| Formula | Space group | Functional | Hole effective mass (harmonic mean over directions) [mₑ] | Largest on-site spin moment [Bohr magnetons] |
|---|---|---|---|---|
| trigonal GeMn2F6 | P-31m | DFT (r2SCAN) | 3.289 | 4.607 |